First-principles data

We ran r2SCAN on SmMnB4 (space group Pbam) and found that its heat of formation is -0.59 eV/atom.

When Y4NCl6 (space group Pbam) is calculated with r2SCAN+rVV10, the ρλ figure of merit along the worst transport axis is 443 ×10⁻¹⁶ Ω m² and the transport spin polarization Pt is 18 %.

When Ca3Au2 (space group R-3) is calculated with r2SCAN, the DOS(EF) (with SOC) is 0.51 per eV per atom.

We ran r2SCAN on SrZn6Al4 (space group P-6m2) and found that its Drude plasma frequency is 5.07 eV, its rms band velocity at the Fermi level is 8.03 ×10⁵ m/s, its resistivity–mean free path product (ρλ) is 16.4 ×10⁻¹⁶ Ω m², its ωp,min is 4.67 eV, its Drude plasma energy (maximum over directions) is 5.80 eV and its resistivity scaling figure of merit ρλ for the best axis is 12.7 ×10⁻¹⁶ Ω m².

Experimentally, Na2In2GeSe6 (Cc) has a density of 4.38 g/cm³ (monoclinic, calculated from X-ray cell). We ran r2SCAN+rVV10 on Na2In2GeSe6 (space group Cc) and found that its shear modulus μ is 9.2 GPa, its Young's modulus of elasticity is 24.3 GPa, its Poisson ratio (ν) is 0.32, its theoretical density is 4.37 g/cm³, its inverse volume compressibility is 21.3 GPa and its Ranganathan–Ostoja-Starzewski anisotropy index is 1.2.

We ran r2SCAN+rVV10 on C4H10NO5P (space group P-1) and found that its energy above the convex hull is 218 meV atom⁻¹, its cohesive energy is 4.36 eV/atom and its theoretical density is 1.68 g/cm³.

We ran r2SCAN on MgAg5 (space group R32) and found that its mean Bader effective charge QB of Mg is 1.56 e and its mean Bader effective charge QB of Ag is -0.31 e.

We ran r2SCAN+rVV10 shifted to the HSE06 gap on Rb3SmY2S6 (space group C2/m) (remark: 4f levels left out) and found that its absorption threshold for vertical transitions at α = 1 μm⁻¹ is 3.84 eV, its computed excess of the optical onset over the energy gap is 0.62 eV, its absorption threshold for vertical transitions at α = 10 μm⁻¹ is 3.91 eV, its direct absorption coefficient at 589 nm is 0.00 per μm and its ideal solar conversion efficiency of a 0.5 micron thick PV cell without phonon-assisted absorption is 0.2 %.

When CuPtS4 (space group C2/c) is calculated with r2SCAN+rVV10, the number of electrons in occupied 3d states per Cu atom is 9.6, the band center ε_3d − EF of occupied Cu states is -3.19 eV, the number of electrons in occupied 5d states per Pt atom is 8.6, the band center ε_5d − EF of occupied Pt states is -3.43 eV, the number of electrons in occupied 3p states per S atom is 4.3 and the band center ε_3p − EF of occupied S states is -4.62 eV.

When AgHf4N3 (space group R-3m) is calculated with HSE06, the computed E_gap is 0.00 eV.

We ran r2SCAN on Pd5Cu4Ag (space group P4/mmm) and found that its stiffness coefficient c11 is 187 GPa, its stiffness coefficient c12 is 148 GPa, its stiffness coefficient c13 is 154 GPa, its stiffness coefficient c33 is 181 GPa, its stiffness coefficient c44 is 95.4 GPa and its stiffness coefficient c66 is 86.8 GPa.

We ran HSE06 on NaTl3Cu4Te2O12 (space group C2/m) and found that its computed minimum direct band gap is 3.26 eV and its computed band gap including spin-orbit coupling is 3.07 eV.

We ran r2SCAN+rVV10 on AgC2S2O6F6 (space group P-1) and found that its effective mass of holes at 17° to the ac-plane normal is 1.7 mₑ and its hole effective mass mh* at 17° from [100] is 5.3 mₑ.

We ran r2SCAN on TaRhB3 (space group Cmcm) and found that its Ta 5d partial density of states at the Fermi level per eV per Ta atom is 0.42, its Rh 4d partial density of states at the Fermi level per eV per Rh atom is 0.34 and its B 2p partial density of states at the Fermi level per eV per B atom is 0.074.

We ran r2SCAN on CaZn5Ga7 (space group Imm2) and found that its Drude plasma frequency is 6.52 eV, its rms band velocity at the Fermi level is 9.67 ×10⁵ m/s, its resistivity–mean free path product (ρλ) is 11.8 ×10⁻¹⁶ Ω m², its ωp,min is 6.12 eV, its Drude plasma energy (maximum over directions) is 6.86 eV and its resistivity scaling figure of merit ρλ for the best axis is 11.0 ×10⁻¹⁶ Ω m².

When BaCa2MgAg4 (space group R-3m) is calculated with r2SCAN, the heat of formation is -0.21 eV/atom.